With r2SCAN+rVV10, we obtain for BeGa2O4 in No. 148 a bulk modulus of 161 GPa. Calculations on Pb2SbF7 in No. 42 with r2SCAN yield a density of 6.81 g/cm³, an energy above competing phases of 15 meV/atom and a cohesive energy of 3.97 eV/atom.